With a mean-field microkinetic model on optB88-vdW//rev-vdW-DF2 (worse than guessing on published processes), we obtain for thermal atomic layer deposition of rhodium on the Rh(111) surface from Rh(Me-amd)(CO)2 and H2O2 (doses: 10 Pa for 2 s then 100 Pa for 10 s, with 5 s purges, Me-amd: N,N'-dimethylacetamidinate) (remark: this model missed its lab check; depends on steps whose barriers are unknown; the model has no sink for the precursor's carbon, so any that stays limits growth; no sign that the precursor is stable) an ALD process window, max. temperature (50–400 °C scanned) of 275 °C.
Calculations on thermal atomic layer deposition of iridium on the Ir(211) surface from IrCp(C2H4)2 followed by H2 (doses: 10 Pa for 2 s then 100 Pa for 10 s, with 5 s purges) with a mean-field microkinetic model on optB88-vdW//rev-vdW-DF2 (worse than guessing on published processes) (remark: this model missed its lab check; every site acts as a step edge in the model; the precursor already loosens a ligand as it lands; the model has no sink for the precursor's carbon, so any that stays limits growth; no sign that the precursor is stable; the window has gaps) yield an ALD process window, max. temperature (50–400 °C scanned) of 400 °C.